DFT results

Task: estimate the r²SCAN result for interstitial H in amorphous Ga-Sn-O with an Ga/Sn atomic ratio of 1/1 (remark: a learned potential made the glass; probably too shallow; leaves out levels buried in the valence band).
Answer: site-to-site standard deviation of the filled Kohn-Sham H level, q = -1 0.22 eV

Q: What does HSE06 give for H at an interstitial site in amorphous Ga-Sn-Zn oxide (Ga:Sn:Zn = 1:2:4 at. ratio) (remark: a learned potential made the glass; probably too shallow; leaves out levels buried in the valence band)?
A: The site-to-site standard deviation of the filled Kohn-Sham H level, q = -1 is 0.33 eV.